Simulation summary

C1 N1 Ta1 Zr1 (space group Pmm2, #25), at 4 GPa by DFT (PBE) => volume 11.9 Å³ per atom
Nb1 O6 Zr2 (space group Immm, #71) by LAK => calculated band gap 0.00 eV
beta-trigermanium tetranitride by MACE-MPA-0 (machine-learned potential) => volume 12.7 Å³ per atom
Ba1 O6 Pb1 Ti2 (space group Amm2, #38), -1.5% biaxial strain in the (001) plane by DFT (PBEsol) (remark: doubtful) => hole mass (harmonic mean over directions) 1.200 m_e